Computed values

Ba<sub>2</sub>SnPbO<sub>6</sub> (Fm-3m), (001) in-plane biaxial strain of +2%, no out-of-plane cell relaxation by PBE => strain energy per atom 9.424 meV/atom, mean biaxial stress (tension positive) 4.957 GPa
BaCaNb2O6 (P4/mmm), -1.5% biaxial strain in the (110) plane by PET-OMat-S (machine-learned potential) => strain energy per atom 5.534 meV/atom, mean biaxial stress (tension positive) -4.336 GPa
ordered In<sub>0.4</sub>Ga<sub>0.4</sub>Al<sub>0.2</sub>As (Cm), uniaxial ε_[001] = +1.5%, ε<sub>⊥</sub> = 0 by r2SCAN => strain energy per atom 1.738 meV/atom, applied uniaxial stress (σ > 0 for tension) 1.515 GPa
SmCo2Al3 (#191), +1.5% (0001) biaxial strain, out-of-plane dimension fixed by PBEsol (remark: doubtful: the reference from which the result counts may be unsound) => strain energy per atom -0.094 meV/atom
Li<sub>2</sub>NiIn (F-43m), (111) in-plane biaxial strain of +2.4%, no out-of-plane cell relaxation by SevenNet-0 (machine-learned potential) => strain energy per atom 6.831 meV/atom, mean biaxial stress (tension positive) 2.806 GPa
In2Ga2P3Sb (Amm2), -1.6% uniaxial strain along [100] by r2SCAN => strain energy per atom 2.009 meV/atom, applied uniaxial stress (σ > 0 for tension) -1.607 GPa
AgBiSeTe (R3m), biaxially strained by -2.4% in the (11-20) plane by CHGNet 0.3.0 (machine-learned potential) => strain energy per atom 0.224 meV/atom, mean biaxial stress (tension positive) -0.002 GPa
TiN, -3% strain applied along the [001] axis by MEAM (force field) => strain energy per atom 18.08 meV/atom, applied uniaxial stress (σ > 0 for tension) -21.17 GPa
monoclinic ZrO<sub>2</sub>, sheared by +1.2% between the [010] and [001] axes by PET-OMat-S (machine-learned potential) => strain energy per atom 0.434 meV/atom, τ 0.960 GPa
normal spinel CoGa<sub>2</sub>O<sub>4</sub>, +2% strain applied along the [110] axis by SevenNet-0+D3(BJ) (machine-learned potential) => strain energy per atom 1.883 meV/atom, applied uniaxial stress (σ > 0 for tension) 2.825 GPa
BiSb<sub>3</sub>Te<sub>6</sub> (R3m), biaxially strained by +1.5% in the (0001) plane by PET-OMat-S+D3(BJ) (machine-learned potential) => strain energy per atom 1.727 meV/atom, mean biaxial stress (tension positive) 0.570 GPa
MgGeO<sub>3</sub> (C2/m), biaxially strained by -1% in the (001) plane by MACE-MPA-0 (machine-learned potential) => strain energy per atom 1.846 meV/atom, mean biaxial stress (tension positive) -2.659 GPa